pseudomorphic Ni on Rh(110), 2 monolayers; r²SCAN+rVV10 (remark: the slab's magnetism may be an artefact); work function: 4.23 eV; shortest distance from the first layer to substrate Rh: 2.61 Å; Bader charge per atom of the first layer: 0.07 e; magnitude of the top layer's Hirshfeld spin moment per atom: 0.98 μB; top layer's d-band centre relative to the Fermi level: -1.60 eV
Al3Sc (Pm-3m), free-standing 0.61 nm thick (100) film, 3 atomic layers, both faces Al-terminated, with 6 Cl atoms/nm² adsorbed in an ordered layer on the top face; PBEsol on rescaled r²SCAN geometries (remark: this method missed its lab check on elements' work functions); work function (mean of the top and bottom faces): 4.32 eV
O/Cu(100) with 1.0 O atoms nm⁻² adsorbed on the originally clean surface, cell area 1.01 nm²; r²SCAN+rVV10 (remark: this method missed its lab check on level shifts); work function: 4.70 eV; change in work function from the unmodified surface: 0.10 eV
initially bare NiSi(010) surface (Pnma, shortest axis b) at an adsorbed Br coverage of 0.9 nm⁻², cell area 1.13 nm²; r²SCAN+rVV10 (remark: the starting surface has a lower form); work function: 4.94 eV; change in work function from the unmodified surface: 0.16 eV
Br* adlayer on a tetragonal MoSi<sub>2</sub>(110) slab (Mo/Si termination), A = 1.25 nm²; rev-vdW-DF2; work function (0.8 per nm²): 4.87 eV; mean Bader charge per adsorbate (0.8 per nm²): -0.51 e; work function (3.2 per nm²): 5.68 eV; mean Bader charge per adsorbate (3.2 per nm²): -0.44 e; work function (5.6 per nm²): 6.12 eV; mean Bader charge per adsorbate (5.6 per nm²): -0.41 e
clean (110) facet of Mo, inhibitor layer of benzotriazole (bound by benzotriazole → C6H5N3*), supercell area 1.54 nm², surface density 0.7 molecules per nm²; r²SCAN+rVV10 (remark: sensitive to the site); work function: 4.26 eV
CHC adsorbed on PtSi(011) with Si termination (axes b < a < c), A = 1.58 nm²; rev-vdW-DF2 (remark: the surface itself rearranges); work function (7.6 per nm²): 3.65 eV; mean Bader charge per adsorbate (7.6 per nm²): -0.78 e; work function (10.1 per nm²): 3.68 eV; mean Bader charge per adsorbate (10.1 per nm²): -0.78 e; work function (10.8 per nm²): 3.52 eV; mean Bader charge per adsorbate (10.8 per nm²): -0.79 e
RhSi (P2<sub>1</sub>3), unsupported (111) film with a thickness of 1.08 nm, made, Rh-terminated upper face with the next Si layer 0.81 Å below the cut, dissimilar lower face, 16 atomic layers; PBEsol on rescaled r²SCAN geometries (remark: this method missed its lab check on elements' work functions); work function (mean of the top and bottom faces): 4.90 eV
Rh (Fm-3m), freestanding 0.83-nm-diameter nanowire oriented along the [100] direction, 15 atoms/cell; RPBE on rescaled r²SCAN geometries (remark: this method missed its lab check on elements' work functions); work function: 4.36 eV
adsorbed NO layer on Sc/Si-terminated ScSi(010) (lattice constants c < a < b), A = 1.16 nm²; rev-vdW-DF2 (remark: the surface itself rearranges; at best metastable in rev-vdW-DF2; the program warned about an electronic state; may be far too high, as forms that rebuild the surface were set aside); work function (8.6 per nm²): 4.18 eV; mean Bader charge per adsorbate (8.6 per nm²): -2.03 e
adlayer of CN on the Al-terminated (110) surface of Al<sub>3</sub>Ti, A = 1.4 nm²; rev-vdW-DF2; work function (0.7 per nm²): 4.34 eV; mean Bader charge per adsorbate (0.7 per nm²): -2.92 e
adlayer of Me-amd on Ru/Si-terminated CsCl-type RuSi(110), 1.7 nm² cell, Me-amd: N,N'-dimethylacetamidinate; rev-vdW-DF2 (remark: a forced packing, past saturation); work function (4.1 per nm²): 2.25 eV; mean Bader charge per adsorbate (4.1 per nm²): -0.70 e; work function (4.7 per nm²): 2.21 eV; mean Bader charge per adsorbate (4.7 per nm²): -0.72 e
pseudomorphic Pt/MgO(100) with a clean substrate surface, 3 ML thick; r²SCAN+rVV10; work function: 5.71 eV; shortest distance from the first layer to substrate O: 2.34 Å; Bader charge per atom of the first layer: -0.21 e; magnitude of the top layer's Hirshfeld spin moment per atom: 0.55 μB; top layer's d-band centre relative to the Fermi level: -2.14 eV
pseudomorphic W on Pd(100), 3 monolayers; r²SCAN+rVV10 (remark: the slab's magnetism may be an artefact); work function: 4.91 eV; shortest distance from the first layer to substrate Pd: 2.71 Å; Bader charge per atom of the first layer: 0.38 e; magnitude of the top layer's Hirshfeld spin moment per atom: 0.00 μB; top layer's d-band centre relative to the Fermi level: 0.00 eV
Ir(111), with a quarter layer of O in fcc hollows (2×2), cell area 1.02 nm²; r²SCAN+rVV10; work function: 5.76 eV
an adlayer of atomic Br on Al-terminated γ-TiAl(110), 1.37 nm² cell; rev-vdW-DF2; work function (0.7 per nm²): 4.46 eV; mean Bader charge per adsorbate (0.7 per nm²): -0.81 e; work function (2.9 per nm²): 4.79 eV; mean Bader charge per adsorbate (2.9 per nm²): -0.79 e
NiAl (Pm-3m), free-standing 1.07 nm thick (111) film, 13 atomic layers, both faces Al-terminated, with 7.1 H atoms/nm² adsorbed in an ordered layer on the top face; DFT (r2SCAN) (remark: this method missed its lab check on elements' work functions); work function (mean of the top and bottom faces): 4.05 eV
CHC* on Al/Rh-terminated RhAl(110), A = 1.01 nm²; rev-vdW-DF2 (remark: the surface itself rearranges; at best metastable in rev-vdW-DF2); work function (10.9 per nm²): 2.83 eV; mean Bader charge per adsorbate (10.9 per nm²): -0.79 e
NH<sub>2</sub> adsorbed on W(110), A = 1.14 nm²; rev-vdW-DF2; work function (0.9 per nm²): 4.66 eV; mean Bader charge per adsorbate (0.9 per nm²): -0.51 e; work function (3.5 per nm²): 3.84 eV; mean Bader charge per adsorbate (3.5 per nm²): -0.54 e; work function (5.3 per nm²): 3.33 eV; mean Bader charge per adsorbate (5.3 per nm²): -0.55 e
initially clean RuAl(110) after adsorption of 4.0 Br atoms per nm², cell area 1.00 nm²; rev-vdW-DF2//r²SCAN+rVV10 (remark: r2SCAN+rVV10 missed its lab check on level shifts; r2SCAN+rVV10's magnetism here may be an artefact); work function: 4.92 eV; change in work function from the unmodified surface: -0.01 eV
an adlayer of atomic C on Si-terminated C49-TiSi2(021) (axes a < c < b), 1.36 nm² cell; rev-vdW-DF2; work function (0.7 per nm²): 4.89 eV; mean Bader charge per adsorbate (0.7 per nm²): -2.25 e; work function (2.2 per nm²): 4.81 eV; mean Bader charge per adsorbate (2.2 per nm²): -2.25 e; work function (3.7 per nm²): 4.70 eV; mean Bader charge per adsorbate (3.7 per nm²): -2.25 e
bare Al(111), 0.83 nm² cell; RPBE//r²SCAN+rVV10; work function: 4.02 eV
adlayer of (CH<sub>3</sub>)<sub>3</sub>CN on the Si-terminated (110) surface of Mo<sub>3</sub>Si, A = 1.35 nm²; rev-vdW-DF2; work function (0.7 per nm²): 4.28 eV; mean Bader charge per adsorbate (0.7 per nm²): -1.17 e; work function (1.5 per nm²): 3.97 eV; mean Bader charge per adsorbate (1.5 per nm²): -1.19 e; work function (2.2 per nm²): 3.73 eV; mean Bader charge per adsorbate (2.2 per nm²): -1.19 e
pseudomorphic Hf/ZrN(100) with a clean substrate surface, 1 ML film; r²SCAN+rVV10; work function: 4.09 eV; shortest distance from the first layer to substrate N: 2.18 Å; Bader charge per atom of the first layer: 0.24 e; magnitude of the top layer's Hirshfeld spin moment per atom: 0.66 μB; top layer's d-band centre relative to the Fermi level: 1.69 eV
Sb adatom (single atom) on defect-free freestanding graphene, adsorption geometry, 72-atom sheet under periodic boundary conditions; r²SCAN+rVV10; work function (on the atom's side): 4.31 eV
an adlayer of cod on Al/Ir-terminated IrAl(110), 1.02 nm² cell, cod: 1,5-cyclooctadiene; rev-vdW-DF2 (remark: a forced packing, past saturation); work function (3.9 per nm²): 3.53 eV; mean Bader charge per adsorbate (3.9 per nm²): -0.24 e
one Pb atom on free-standing pristine graphene, where it lands, in a periodic sheet of 72 atoms; r²SCAN+rVV10; work function (on the atom's side): 3.94 eV
NO adsorbed on Ru(10-15), A = 1.35 nm²; rev-vdW-DF2; work function (11.8 per nm²): 6.41 eV; mean Bader charge per adsorbate (11.8 per nm²): -0.40 e; work function (13.3 per nm²): 6.28 eV; mean Bader charge per adsorbate (13.3 per nm²): -0.39 e; work function (14.8 per nm²): 6.23 eV; mean Bader charge per adsorbate (14.8 per nm²): -0.39 e
CO adsorbed on Ni(111), A = 0.85 nm²; rev-vdW-DF2; work function (9.4 per nm²): 7.05 eV; mean Bader charge per adsorbate (9.4 per nm²): -0.29 e; work function (11.8 per nm²): 7.17 eV; mean Bader charge per adsorbate (11.8 per nm²): -0.27 e; work function (14.2 per nm²): 6.93 eV; mean Bader charge per adsorbate (14.2 per nm²): -0.23 e
epitaxial W strained to the in-plane lattice of Nb(100), 2 ML thick; r²SCAN+rVV10; work function: 4.13 eV; shortest distance from the first layer to substrate Nb: 2.87 Å; Bader charge per atom of the first layer: -0.26 e; magnitude of the top layer's Hirshfeld spin moment per atom: 0.60 μB; top layer's d-band centre relative to the Fermi level: 0.11 eV
atomic Cl adlayer on Si-terminated Mo<sub>5</sub>Si<sub>3</sub>(110), A = 1.01 nm²; rev-vdW-DF2 (remark: the surface itself rearranges); work function (14.9 per nm²): 5.72 eV; mean Bader charge per adsorbate (14.9 per nm²): -0.61 e
NbAs (I4<sub>1</sub>md), unsupported (001) film with a thickness of 1.18 nm, made, non-symmetric slab, 8 layers of atoms, niobium-terminated upper face decorated with ordered hydrogen adatoms at an areal density of 8.3 nm⁻²; RPBE on rescaled r²SCAN geometries (remark: this method missed its lab check on elements' work functions); work function (mean of the top and bottom faces): 4.99 eV